Computed values

crystal, case, theory, remark, result
a-GaZnO (Ga:Zn = 1:5), "O atom (bonded to 1 Ga and 3 Zn; 3.94 Å from the defect) at interstitial H (charge -1; as a hydroxyl; nearest metals Zn at 2.5 Å, Zn at 2.5 Å, Zn at 2.8 Å, Zn at 2.9 Å and Ga at 3.0 Å)", r2SCAN, "such values missed their lab check; a learned potential made the glass; metals trap two of the electrons, and in HSE06 such forms are almost never as stable as charge +1; includes a lasting rearrangement of the glass", ¹⁷O C_Q 2.44 MHz; quadrupolar asymmetry parameter η_Q 0.27
amorphous In-Ga-Zn oxide (In:Ga:Zn = 10:1:1), "O atom (bonded to 3 In and 1 Ga; 2.94 Å from the defect) at an O vacancy holding two H (charge +2; as one H on metal and a hydroxyl; the missing O was bonded to 3 In and 1 Ga; nearest metals Ga at 1.8 Å, In at 2.2 Å, In at 2.5 Å, In at 2.8 Å and In at 3.6 Å)", HSE06 on r2SCAN geometries, such values missed their lab check; a learned potential made the glass; includes a lasting rearrangement of the glass, ¹⁷O C_Q -2.92 MHz